Computed values

compound	space group	method	remark	heat of formation [eV atom⁻¹]
Co2CTe	Pmn21	PET-OMat-S (machine-learned potential)	-	0.25
InB5P6	Amm2	vdW-DF-cx	doubtful: it includes the strain energy of another functional's geometry	0.32
Ti2TaPd3Ge3	Amm2	PET-OMat-S (machine-learned potential)	-	-0.57
Co2 Pt1 Ru1 Si8	Pmmm, #47	PBEsol	-	-0.51